Simulation summary

Na4Pt7Ga6 (Im-3m), (211) surface
functional: r2SCAN meta-GGA
γ_surf: 0.95 J m⁻²

(01-12) CoNi surface (R-3m, #166)
functional: r2SCAN meta-GGA
γ_surf: 2.28 J m⁻²

(332) Ca3Cu4Zn4 surface (I-43m, #217)
functional: r2SCAN meta-GGA
γ_surf: 1.06 J m⁻²

(100) LaNiGa7 surface (Cmcm, #63), spin-restricted
functional: r2SCAN meta-GGA
γ_surf: 0.79 J m⁻²

(10-10) CaMgAlPN4 surface (P31, #144)
functional: r2SCAN meta-GGA
γ_surf: 2.11 J m⁻²

(11-23) WMoO6 surface (R3m, #160)
functional: r2SCAN meta-GGA
γ_surf: 0.67 J m⁻²

(221) L12 Ni3Ga surface
functional: r2SCAN meta-GGA
γ_surf: 2.07 J m⁻²

kusachiite (Bi2CuO4), (112) facet
functional: r²SCAN+U+rVV10
γ_surf: 0.81 J m⁻²